Calculated properties

Q: What does PBE give for ordered Sn0.5Si0.5O2 (P21) ((010) biaxial strain, ε = +1%) (remark: doubtful)?
A: The hole mass (harmonic mean over directions) is 4.404 m_e.